DFT results

With HSE12s, we obtain for the (110) surface of FeCo3Ga2 in P4/mmm (4.0 Å film) (remark: doubtful: the cells may be in different spin or electronic states, so their differences needn't come from the stated change) a net moment of 1.5 μB per atom.
With SOGGA, we obtain for the (110) surface of Zr3Fe2Ir in P4/mmm (9.0 Å film) a net moment of 0.3 μB per atom.
With HSE06 hybrid DFT, we obtain for monoclinic Ni7RhPd2 in C2 a net moment of 0.8 μB per atom.
With DFT (PBEsol), we obtain for orthorhombic U2CoPtSn in Pmc21 a net moment of 0.5 μB per atom.
With r²SCAN+D3(BJ)-ATM, we obtain for monoclinic V2Ti2O7 in C2/m a net moment of 0.4 μB per atom.
With DFT (PBEsol), we obtain for hexagonal Co4Ni3Pd in P-6m2 a net moment of 1.1 μB per atom.
Calculations on orthorhombic CoPt3Cu5 in Fmm2 with r2SCAN meta-GGA yield a net moment of 0.3 μB per atom.
Calculations on orthorhombic FePd6Au5 in Cmmm with r2SCAN meta-GGA yield a net moment of 0.4 μB per atom.
Calculations on the monoclinic Ti2V2C3(001) surface in C2/m (d_slab = 14.8 Å) with DFT (PBEsol) yield a net moment of 0.1 μB per atom.
With mBEEF, we obtain for the tetragonal VGeO4(110) surface in I41md (d_slab = 6.6 Å) a net moment of 0.2 μB per atom.
Calculations on FeCo2 in C2/m with SOGGA yield a net moment of 2.0 μB per atom.
Calculations on the tetragonal Pt4Ni3Sn(100) surface in I4/mmm (d_slab = 3.9 Å) with PBEsol+SOC yield a net moment of 0.3 μB per atom.
With r2SCAN meta-GGA, we obtain for the hexagonal CrGe(10-10) surface in P6/mmm (d_slab = 5.7 Å) (remark: doubtful) a net moment of 0.4 μB per atom.
With HSE06 hybrid DFT, we obtain for monoclinic MnPSe4 in C2/m a net moment of 0.4 μB per atom.
Calculations on a nanosheet of trigonal FeNiTe in P-3m1 (2L) with rVV10 (remark: doubtful: differences from other cells or methods may come from unequal k-meshes, smearings or other settings) yield a net moment of 0.8 μB per atom.
Calculations on the (100) surface of Fe2ZnAl in I-4m2 (5.4 Å film) with vdW-DF2 yield a net moment of 1.2 μB per atom.